Al2Se3 in Imm2, (110) surface, 18.1 Å film | HSE06 hybrid DFT | ionization potential 6.81 eV
tetragonal CdO (110) surface in I4/mcm, #140, film thickness 10.8 Å | N12-SX | ionization potential 5.30 eV
tetragonal MgSnN2 (110) surface in I-42d, #122, film thickness 8.5 Å | TPSS | ionization potential 5.06 eV
tetragonal KBH4 (100) surface, film thickness 4.6 Å | SG4 | ionization potential 6.52 eV